Calculated properties

## tetragonal Cr5B3(112)/orthorhombic Bi2O2S(011) interface, coincidence cell 2
r²SCAN+rVV10 results
shortest distance across: 1.85 Å
interface dipole: 1.01 eV

## B2 ThTe(100)/rhombohedral KNdS2(10-14) interface
r²SCAN+rVV10 results
shortest distance across: 2.86 Å
interface dipole: 1.42 eV

## P63/mmc Lu(0001) on Fm-3m CaF2(111)
r²SCAN+rVV10 results
shortest distance across: 2.13 Å
interface dipole: 1.70 eV

## cubic BaMoO3(111)/hexagonal perovskite Ba5Nb4O15(0001) interface
r²SCAN+rVV10 results
shortest distance across: 2.06 Å
interface dipole: 1.81 eV

## orthorhombic MgTi2O5(110)/cubic In2O3(100) interface
r²SCAN+rVV10 results
shortest distance across: 1.80 Å

## face-centered cubic Au(111)/rhombohedral RbLaS2(0001) interface
r²SCAN+rVV10 results
shortest distance across: 3.41 Å
interface dipole: 2.80 eV

## R-3m Bi(0001) on Cmc21 Al4CO4(110)
r²SCAN+rVV10 results
shortest distance across: 2.68 Å
interface dipole: -0.711 eV

## D019 Ti3Al(10-10)/tetragonal Ba2SnO4(001) interface, coincidence cell 2
r²SCAN+rVV10 results
shortest distance across: 1.91 Å
interface dipole: 3.14 eV